compound; space group; case; method; ρλ product along [001] [10⁻¹⁶ Ω m²]
ThCr2Si2-type Co2ScSi2; -; -; DFT-PBEsol; 10.15
CdInNSc2; P4/mmm, No. 123; -; DFT (r2SCAN); 23.64
AlHf2; P6_3/mmc, No. 194; on the lattice of Nb2Al; DFT (r2SCAN); 7.733
SrLaCu2P2; P-3m1; -; DFT (r2SCAN); 372.2